rev-vdW-DF2 run on Pt5Ni3 (I-4m2) finished: near-Fermi-level density of states (DOS, window half-width ≈ 0.2 eV) = 1.666 states/eV per atom, spin polarization near EF = -37.09 %, largest on-site spin moment = 0.607 μ_B
DFT (LDA) run on RhCo6Pt (P-6m2) finished: near-Fermi-level density of states (DOS, window half-width ≈ 0.2 eV) = 0.965 states/eV per atom, spin polarization near EF = -21.22 %, largest on-site spin moment = 1.714 μ_B
WC run on TaAu (P4/mmm) finished: near-Fermi-level density of states (DOS, window half-width ≈ 0.2 eV) = 0.707 states/eV per atom, mean carrier speed at the Fermi energy = 6.053 10⁵ m/s
r2SCAN+SOC run on CrFe₃ (Pm-3m) (remark: doubtful) finished: near-Fermi-level density of states (DOS, window half-width ≈ 0.2 eV) = 0.642 states/eV per atom, largest on-site spin moment = 2.778 μ_B, maximum absolute local orbital moment = 0.042 μ_B
DFT-PBEsol run on B₄Co₂Nb (Immm), same cell size and shape as CrCo₂B₄ finished: near-Fermi-level density of states (DOS, window half-width ≈ 0.2 eV) = 0.240 states/eV per atom, GH = 266.2 GPa, Hill-averaged Young's modulus = 670.8 GPa, isotropic Poisson ratio (VRH) = 0.260, polycrystalline longitudinal sound velocity = 10.09 km/s, polycrystalline shear wave velocity = 5.741 km/s
BEEF-vdW run on In₃S₄ (Cmmm), uniaxial strain ε = -3% along [010] finished: near-Fermi-level density of states (DOS, window half-width ≈ 0.2 eV) = 0.148 states/eV per atom, uniaxial stress σ (positive in tension) = -3.002 GPa
MS-B86bl run on C₄Nb₂Ti₃ (C2/m) finished: near-Fermi-level density of states (DOS, window half-width ≈ 0.2 eV) = 0.341 states/eV per atom
DFT-HSE06 run on MgLaNi (C2/m), at 2 GPa finished: near-Fermi-level density of states (DOS, window half-width ≈ 0.2 eV) = 0.483 states/eV per atom
DFT-HSE06 run on SnReTe4 (C2/m) finished: near-Fermi-level density of states (DOS, window half-width ≈ 0.2 eV) = 0.412 states/eV per atom, spin polarization near EF = 1.78 %, largest on-site spin moment = 1.775 μ_B
OFR2 run on Al₅NiPtRu₃ (P4mm) finished: near-Fermi-level density of states (DOS, window half-width ≈ 0.2 eV) = 0.420 states/eV per atom
BLYP run on Sr2Au2InGa5 (C2), on the lattice of Sr2Zn2InGa5 finished: near-Fermi-level density of states (DOS, window half-width ≈ 0.2 eV) = 0.405 states/eV per atom
optPBE-vdW run on Mo₄Ti₃ (I4/mmm) finished: near-Fermi-level density of states (DOS, window half-width ≈ 0.2 eV) = 1.114 states/eV per atom
WC run on AsC₂InTa₄ (P-6m2) finished: near-Fermi-level density of states (DOS, window half-width ≈ 0.2 eV) = 0.384 states/eV per atom
DFT-r2SCAN run on PuOF (P4/nmm) (remark: doubtful) finished: near-Fermi-level density of states (DOS, window half-width ≈ 0.2 eV) = 0.629 states/eV per atom, spin polarization near EF = 100 %
AM05 run on AuY (Cmcm) finished: near-Fermi-level density of states (DOS, window half-width ≈ 0.2 eV) = 0.734 states/eV per atom, mean carrier speed at the Fermi energy = 3.723 10⁵ m/s
DFT-r2SCAN run on Ba2Zn7Cd (P-4m2) finished: near-Fermi-level density of states (DOS, window half-width ≈ 0.2 eV) = 0.672 states/eV per atom